MgInAlS4 (I-4) / PBE / formation energy per atom -1.00 eV/atom
LaMg4Pt2 (P42/mnm) / PBE / density 6.94 g/cm³ / energy relative to competing phases 17 meV/atom / crystal binding energy relative to isolated atoms 3.75 eV/atom / Fermi-level density of states 0.55 per eV per atom
RbCr(SO4)2 (C2/m) / r2SCAN / average volume per atom 15.2 A^3/atom
Cr2Se2Cl (Pnma) / r2SCAN / magnetic moment 1.40 Bohr magnetons per atom
ZrIrP (P-62m) / r2SCAN / magnetic moment 0.03 Bohr magnetons per atom
Cs2NaIrF6 (P-3m1) / HSE06 / calculated energy gap 4.80 eV
BaB2O4 (C2) / r2SCAN / density 3.75 g/cm³ / energy relative to competing phases 15 meV/atom / crystal binding energy relative to isolated atoms 6.56 eV/atom; vs lab value: BaB2O4 (β, R3c): density = 3.84 g/cm³ (single crystal)
Lu2TiAl3 (R-3m) / r2SCAN / density 6.67 g/cm³ / energy relative to competing phases -38 meV/atom / crystal binding energy relative to isolated atoms 4.50 eV/atom / Fermi-level density of states 0.53 per eV per atom